We ran DFT-PBEsol on Ca substituting for Mg in Mg3Ir2CuIn3 in P-62m (1 in 9) and found that its near-Fermi-level density of states (DOS, window half-width ≈ 0.4 eV) is 0.416 states/eV per atom.
When a neutral gold-on-copper antisite (next to 12 Cu) in AuCu7 in #225 (supercell of 32 atoms) is calculated with optB86b-vdW (remark: doubtful), the near-Fermi-level density of states (DOS, window half-width ≈ 0.4 eV) is 0.302 states/eV per atom.
We ran DFT-r2SCAN on SrAu4ZnIn in #119 and found that its near-Fermi-level density of states (DOS, window half-width ≈ 0.4 eV) is 0.311 states/eV per atom.
When a substitutional indium impurity at the gallium site in BaMnGa2Ge in #10 (1-in-12 replacement) is calculated with r²SCAN+SOC, the near-Fermi-level density of states (DOS, window half-width ≈ 0.4 eV) is 0.375 states/eV per atom.